Compound & Case & Functional & Remark & Areal density of contacts from the film's O to the electrode's Mo [per nm²] & Shortest length of contacts from the film's O to the electrode's Mo [Å] & Mean length of contacts from the film's O to the electrode's Mo [Å] & Areal density of contacts from the film's Zr to the electrode's Mo [per nm²] & Shortest length of contacts from the film's Zr to the electrode's Mo [Å] & Mean length of contacts from the film's Zr to the electrode's Mo [Å] \\
\hline
(001)-oriented polar orthorhombic Hf$_{0.5}$Zr$_{0.5}$O$_{2}$ (space group Pca2_1) between short-circuited (110)-oriented molybdenum electrodes & 8 cation planes thick, ordered alloy, bcc Mo strained to fit the film, abrupt single-domain model, polarization counted from cubic fluorite, with 1 O removed for each outermost cation at its top interface, polarized away from the top interface, at the interface that the polarization points toward & r2SCAN+rVV10 & not checked against measurements & 11.4 & 2.11 & 2.18 & 13.9 & 2.80 & 3.18 \\